N on O's site in amorphous InGaZnO4 (cooled at 270 K/ps), at an O site originally bonded to Zn at 2.00 Å, Zn at 2.00 Å, In at 2.09 Å, Ga at 2.26 Å
functional: HSE
remark: a learned potential made the glass; not checked against measurements, and a related check on crystals missed; a single hole may be bound too weakly; one site in one model; includes a lasting rearrangement of the glass
charge-state transition level (+/0) under the CBM: 0.39 eV
charge-state transition level (+/0) referenced to the VBM: 1.89 eV

interstitial O in amorphous In-Ga-Zn oxide (In:Ga:Zn = 4:1:1), at a site where it rests at charge 0 as a peroxide ion, with O bonded to Zn at 2.04 Å, In at 2.20 Å, In at 2.46 Å, and O bonded to In at 2.10 Å, In at 2.35 Å
functional: HSE
remark: a learned potential made the glass; not checked against measurements, and a related check on crystals missed; a single hole may be bound too weakly; one site in one model
charge-state transition level (0/-) under the CBM: 0.29 eV
charge-state transition level (-/2-) under the CBM: 1.20 eV
charge-state transition level (0/-) referenced to the VBM: 1.83 eV
charge-state transition level (-/2-) referenced to the VBM: 0.91 eV

O-site N in amorphous In-Zn mixed oxide ([In]:[Zn] = 2:1), mean over 3 sites with 3 In around the replaced O
functional: HSE
remark: a learned potential made the glass; not checked against measurements, and a related check on crystals missed; a single hole may be bound too weakly
charge-state transition level (+/0) under the CBM: 0.38 eV
charge-state transition level (0/-) under the CBM: 0.29 eV
charge-state transition level (+/0) referenced to the VBM: 1.52 eV
charge-state transition level (0/-) referenced to the VBM: 1.61 eV

N on O's site in amorphous In-Zn oxide (In:Zn = 5:1), at an O site originally bonded to In at 2.09 Å, In at 2.10 Å, In at 2.16 Å
functional: HISS
remark: a learned potential made the glass; not checked against measurements, and a related check on crystals missed; a single hole may be bound too weakly; one site in one model; may include the glass's own relaxation
charge-state transition level (+/0) under the CBM: 0.01 eV
charge-state transition level (0/-) under the CBM: 1.04 eV
charge-state transition level (+/0) referenced to the VBM: 2.80 eV
charge-state transition level (0/-) referenced to the VBM: 1.77 eV